DFT results

[harmonic transition-state theory on RPBE//rev-vdW-DF2] the reaction Al(C2H5)3* + CoCl2* → Al(C2H5)3Cl* + CoCl* on Al/Co-terminated CoAl(110) (remark: only an estimate, as no saddle converged): log10 of the forward rate constant in s⁻¹ (200 °C, per site at unit coverages) = 11.2, log10 of the forward rate constant in s⁻¹ (300 °C, per site at unit coverages) = 11.3, log10 of the forward rate constant in s⁻¹ (400 °C, per site at unit coverages) = 11.4
[binary-encounter-Bethe (BEB) theory on Hartree-Fock orbitals with an ωB97M-V threshold] gaseous MoCp2(OH), name: bis(cyclopentadienyl)(hydroxo)molybdenum (remark: not checked against measurements; Hartree-Fock's electronic state may differ from DFT's): total electron-impact ionization cross section at 8 eV = 0.474 Å², total electron-impact ionization cross section at 10 eV = 1.34 Å², total electron-impact ionization cross section at 12 eV = 3.05 Å², total electron-impact ionization cross section at 15 eV = 5.77 Å², total electron-impact ionization cross section at 20 eV = 11.4 Å², total electron-impact ionization cross section at 30 eV = 19.9 Å²
[ωB97M-V//ωB97X-D3(BJ)] gas-phase dissociation Y(vinyl)Cl2⁻ → YCl2 + C2H3⁻ (remark: not checked against measurements): dissociation energy at 0 K = 3.88 eV
[r2SCAN + one-dimensional multiphonon theory with HSE06 coupling] indium gallium zinc oxide (P2/m, monoclinic), P substituting for O (P_O), with its cations ordered, on the O site with 2 Ga + 2 Zn neighbours at a mean 2.03 Å, net spin 1 μB at charge 0 and 0 μB at charge -1, in a metastable form at charge -1 (remark: one charge is never the lowest (negative U); such values missed their lab check badly, and real capture can be far faster): direct multiphonon capture cross-section at 300 K (electron capture at charge 0) = 2.6e-18 cm²
[r2SCAN+rVV10] single Cu adatom on 1 ML pseudomorphic Cu/Rh(111) (remark: this method missed its lab check on metal adatoms; the slab's magnetism may be an artefact; the added element's arrangement is assumed): adsorption energy from the free atom (negative if bound) = -3.357 eV
[r2SCAN meta-GGA] amorphous ternary oxide containing gallium and zinc in a mole ratio of 1 to 2, O atom (neighbours Ga at 1.86 Å (which has 4 O), Zn at 2.02 Å (4 O), Zn at 2.12 Å (4 O), Ga at 2.17 Å (4 O); 2.31 Å from the defect) at interstitial H (charge -1; as H on metal; nearest metals Ga at 1.6 Å, Zn at 1.8 Å, Zn at 2.8 Å, Ga at 2.9 Å and Ga at 2.9 Å) (remark: not checked against measurements; a learned potential made the glass; usually not the lowest form at this charge; without the cell's charged background, about 0.2 eV higher per unit of positive charge; with the core hole its sign may differ): initial-state O 1s binding-energy shift (relative to its element's mean in the defect-free film) = 0.22 eV, initial-state O 1s binding-energy shift (relative to the same atom without the defect) = -0.59 eV
[HSE06 ΔSCF on r2SCAN+rVV10 geometries] (0001)-oriented wurtzite-phase ZnO, surface-hydroxylated to 5.6 bridging OH groups/nm², C atom (in C2H3O2; bonded to 3 H and C) of reacted acetic acid (split into C2H3O2 (on Zn) and H (on O)), coverage 0.92 per nm² (remark: not checked against measurements; the slab has an unscreened polarization field; other products may be lower): core-level C 1s binding-energy shift (relative to C bonded to 3 H and C in gaseous AcOH) = -2.52 eV
[r2SCAN meta-GGA] GaP (F-43m), Sn on Ga's site at the Ga core of the Lomer edge dislocation, Burgers vector 1/2⟨110⟩, line along ⟨110⟩, glide plane (001), core structure: 5/7 ring, one defect per 15.4 Å of line (remark: this method missed its lab check in Si; includes the potential of a charged line, which depends on the cell; the crystal between the cell's cores is strongly sheared): binding energy to the dislocation (positive if they attract, Fermi level 0.34 eV above the valence band) = 0.93 eV, binding energy to the dislocation (positive if they attract, Fermi level 1.14 eV above the valence band) = 0.93 eV